r²SCAN+rVV10 predicts that a germanium dangling bond back-bonded to three germanium atoms near the interface of GeO2 with Ge(110) (0.9 Å into the Ge from interface 1, total charge 0, reaction: Ge• + H2 → Ge-H + H) (remark: one path at one site in one model; the released atom ends up bonded, not free; may include a change elsewhere in the stack; not checked against measurements) has an energy of the initial state relative to the neutral dangling bond alone and H2 in the gas of -0.05 eV, an energy of the transition state relative to the neutral dangling bond alone and H2 in the gas of 0.72 eV and an energy of the final state relative to the neutral dangling bond alone and H2 in the gas of 0.07 eV.